1. rubidium palladium sulfide (Rb<sub>2</sub>PdS<sub>2</sub>) in Immm, no. 71, uniaxial [100] strain of -0.5%: r²SCAN (remark: without LO-TO splitting) highest-frequency Γ mode without LO–TO splitting 317 cm⁻¹
2. scandium zinc oxide (Sc<sub>2</sub>ZnO<sub>4</sub>) in R3m, no. 160, 4 GPa: r²SCAN average volume per atom 11.9 Å³ per atom